At the r2SCAN+U level, Fe3V3O10 (P-1) shows a volume per atom of 10.3 Å3/atom.
According to r2SCAN, Mo₂ReSi₆ (#139) has a volume per atom of 13.2 Å3/atom.